Simulation summary

Within r2SCAN meta-GGA, amorphous Zr47Cu31Al13Ni9 (remark: a learned potential made the glass; this method failed its lab check) is found to have a thermal conductivity k at 300 K of 4.80 W/m·K, an electronic thermal conductivity κe at T = 300 K of 4.21 W/m·K and a phononic thermal conductivity kph at 300 K of 0.59 W/m·K.

Within HSE06 hybrid DFT, the point defect H_i in a-Y2O3 (remark: this method failed its lab check; a learned potential made the glass) is found to have a standard deviation over sites of the +1/0 transition level above the valence band edge of 0.37 eV, a standard deviation over sites of the 0/-1 transition level above the valence band edge of 0.26 eV and a standard deviation over sites of the +1/-1 transition level above the valence band edge of 0.20 eV.